Calculated properties

| Formula | Case | Theory | Remark | Upper bound of the ALD temperature window, 50–400 °C scan [°C] |
|---|---|---|---|---|
| Ir growth on the Ir(100) surface by thermal ALD with Ir(acac)3/O3/H2 cycles | doses: 10 Pa for 2 s then 100 Pa for 10 s then 100 Pa for 10 s, with 5 s purges, acac: acetylacetonate | a mean-field microkinetic model on r²SCAN+rVV10//rev-vdW-DF2 (worse than guessing on published processes) | this model missed its lab check; the model has no sink for the precursor's carbon, so any that stays limits growth; no sign that the precursor is stable; saturation is unsure, as dense layers rebuild the surface | 400 |
| thermal ALD of Cu on Cu(111) using Cu(acac)2 and HCOOH | doses: 10 Pa for 2 s then 100 Pa for 10 s, with 5 s purges, acac: acetylacetonate | a mean-field microkinetic model on optB88-vdW//rev-vdW-DF2 (worse than guessing on published processes) | this model missed its lab check; the precursor already loosens a ligand as it lands; the model has no sink for the precursor's carbon, so any that stays limits growth; no sign that the precursor is stable | 400 |
| Co growth on the Co(0001) surface by thermal ALD with Co(acac)2/O2/NH3 cycles | doses: 10 Pa for 2 s then 100 Pa for 10 s then 100 Pa for 10 s, with 5 s purges, acac: acetylacetonate | a mean-field microkinetic model on rev-vdW-DF2 (worse than guessing on published processes) | this model missed its lab check; may miss an oxide, with no Hubbard U; the model has no sink for the precursor's carbon, so any that stays limits growth; no sign that the precursor is stable; saturation is unsure, as dense layers rebuild the surface; rests on which adsorbates are assumed to crowd each other; the precursor may go on decomposing, so the real window may end far lower; the film may be impure | 400 |